First-principles data

a-GaZnO (Ga:Zn = 5:1), O atom (bonded to 3 Ga at 1.83 to 1.90 Å), undefected host, quenched structure no. 8 / LAK on r²SCAN geometries (remark: such values missed their lab check; a learned potential made the glass) / ¹⁷O C_Q 4.04 MHz
monoclinic HfO2 in P21/c, Si on Hf's site next to Si on Hf's site, net spin 0 μB at charge -2 and 1 μB at charge -3, in a metastable form at charge -2 / DD-r²SCAN (remark: a lower electronic state was found; one charge is never the lowest (negative U); the pair isn't bound at some charges; the host also self-traps holes; such values missed their lab check) / vertical optical emission energy, defect to valence band, charge -3 before capture 3.61 eV